Computed values

## Hf3Ge2 (space group P4/mbm, no. 127), dilute-limit Mg incorporation
r²SCAN results
heat of solution of magnesium on the germanium sublattice: 1.77 eV
enthalpy of solution of Mg substituting for Ge at the solubility limit: 1.77 eV
relaxation volume of Mg on the Ge site: 6.0 Å³
binding energy between a vacancy and substitutional magnesium on the germanium site: -0.38 eV